Simulation summary

Task: estimate the HSE06 on r2SCAN geometries result for a Zn atom (neighbours O at 1.95, 1.96 and 2.07 Å; nearest metal Ga at 2.96 Å; 2.04 Å from the defect) with the most spin in its sphere at an O vacancy (charge +1; the missing O was bonded to 1 In and 2 Zn; nearest metals Zn at 1.9 Å, Zn at 2.0 Å, In at 2.7 Å, Ga at 3.6 Å and Zn at 3.6 Å) in amorphous InGaZnO4 (cooled at 270 K/ps) (remark: a learned potential made the glass; this form is never the stable one in HSE06).
Answer: s-projected atomic spin population (PAW sphere) 0.067 electrons, spin-up minus spin-down p occupancy of the atom's PAW sphere 0.046 electrons and d-orbital spin population in the atom's PAW sphere 0.003 electrons

Task: estimate the HSE06 on r2SCAN geometries result for a Ga atom (neighbours O at 1.85, 1.86, 1.88 and 1.90 Å; nearest metal Zn at 2.83 Å; 4.6 Å from the defect) at an O vacancy (charge +1; the missing O was bonded to 1 In and 2 Ga; nearest metals In at 2.1 Å, Ga at 2.1 Å, Ga at 2.8 Å, Ga at 3.2 Å and Ga at 3.3 Å) in amorphous In-Ga-Zn-O (In:Ga:Zn = 1:3:2) (remark: a learned potential made the glass; it may ionize in a larger cell; this form is never the stable one in HSE06).
Answer: s-projected atomic spin population (PAW sphere) 0.008 electrons, spin-up minus spin-down p occupancy of the atom's PAW sphere 0.007 electrons and d-orbital spin population in the atom's PAW sphere 0.002 electrons

Q: What does HSE06 on r2SCAN geometries give for a Ga atom (neighbours O at 1.81, 1.83, 1.85 and 1.86 Å; nearest metal Ga at 3.02 Å; 4.39 Å from the defect) at an O vacancy (charge +1; the missing O was bonded to 3 Ga; nearest metals Ga at 1.7 Å, Ga at 2.0 Å, Ga at 2.3 Å, Ga at 3.1 Å and Ga at 3.6 Å) in a-Ga<sub>2</sub>O<sub>3</sub> (remark: a learned potential made the glass; this form is never the stable one in HSE06)?
A: The s-projected atomic spin population (PAW sphere) is 0.003 electrons, the spin-up minus spin-down p occupancy of the atom's PAW sphere is 0.004 electrons and the d-orbital spin population in the atom's PAW sphere is 0.001 electrons.

Q: What does r²SCAN give for a Zn atom (neighbours O at 2.01, 2.06 and 2.11 Å; nearest metal Zn at 2.92 Å; 2.1 Å from the defect) with the most spin in its sphere at an O vacancy (charge +1; the missing O was bonded to 4 Zn; nearest metals Zn at 1.8 Å, Zn at 2.1 Å, Zn at 2.3 Å, Zn at 2.5 Å and Zn at 3.4 Å) in non-crystalline Ga-Zn oxide of metal composition Ga:Zn = 1:5 (remark: a learned potential made the glass; this form is never the stable one in HSE06)?
A: The s-projected atomic spin population (PAW sphere) is 0.065 electrons, the spin-up minus spin-down p occupancy of the atom's PAW sphere is 0.038 electrons and the d-orbital spin population in the atom's PAW sphere is 0.007 electrons.